Calculated properties

1. wurtzite gallium(III) nitride (P63mc, No. 186), substitutional cobalt impurity at the gallium site, charge +1, spin 5/2, about C3v symmetry, nucleus: Ga with 4 N at 1.93 to 1.98 Å, 3.2 Å from the atom with the most spin, mean of 6 alike: DD-PBE0 on HSE06 geometries (remark: the isotropic part lacks core polarization) ⁶⁹Ga isotropic hyperfine coupling -2.55 MHz, axial hyperfine coupling constant b of ⁶⁹Ga (with A∥ = a + 2b) 1.60 MHz